First-principles data

Compound & Space group & System & Theory & Remark & Result \\
\hline
monoclinic HfO₂ & P2₁/c & pair made of substitutional aluminum on the hafnium site and substitutional aluminum on the hafnium site, net spin 0 μB at charge 0 and 1 μB at charge -1, in a metastable form at charge -1 & HISS & a lower electronic state was found; one charge is never the lowest (negative U); from an extrapolated curve; such values missed their lab check & lattice relaxation energy in charge state -1, starting from the relaxed structure of charge state 0 4.70 eV \\
β-Si₃N₄ & - & pair made of a silicon-on-nitrogen antisite and substitutional aluminum on the silicon site, on the N site with 3 Si neighbours at a mean 1.74 Å, net spin 1 μB at charge -1 and 0 μB at charge -2 & r²SCAN & one charge is never the lowest (negative U); the pair isn't bound at some charges; such values missed their lab check & lattice relaxation energy in charge state -1, starting from the relaxed structure of charge state -2 0.98 eV; S (q = -1, from the q = -2 geometry) 24; energy of the effective phonon mode at charge -1, 1D configuration coordinate for the -1/-2 transition 35 meV; lattice relaxation energy in charge state -2, starting from the relaxed structure of charge state -1 1.00 eV; S (q = -2, from the q = -1 geometry) 23; energy of the effective phonon mode at charge -2, 1D configuration coordinate for the -1/-2 transition 37 meV \\
4H-SiC & P6₃mc & pair made of substitutional titanium on the silicon site and substitutional beryllium on the silicon site, on the hexagonal site of Si and the quasi-cubic site of Si, net spin 2 μB at charge 0 and 1 μB at charge -1 & HISS & the spin is unsure; such values missed their lab check & lattice relaxation energy in charge state 0, starting from the relaxed structure of charge state -1 0.46 eV; S (q = 0, from the q = -1 geometry) 7.9; energy of the effective phonon mode at charge 0, 1D configuration coordinate for the 0/-1 transition 51 meV; lattice relaxation energy in charge state -1, starting from the relaxed structure of charge state 0 0.74 eV; S (q = -1, from the q = 0 geometry) 9.1; energy of the effective phonon mode at charge -1, 1D configuration coordinate for the 0/-1 transition 78 meV \\
diamond cubic Si & - & pair made of substitutional boron and substitutional gold, net spin 1 μB at charge +1 and 2 μB at charge 0 & HSE & the spin is unsure; such values missed their lab check & lattice relaxation energy in charge state +1, starting from the relaxed structure of charge state 0 0.09 eV; S (q = +1, from the q = 0 geometry) 4.4; energy of the effective phonon mode at charge +1, 1D configuration coordinate for the +1/0 transition 20 meV; lattice relaxation energy in charge state 0, starting from the relaxed structure of charge state +1 0.09 eV; S (q = 0, from the q = +1 geometry) 4.4; energy of the effective phonon mode at charge 0, 1D configuration coordinate for the +1/0 transition 20 meV \\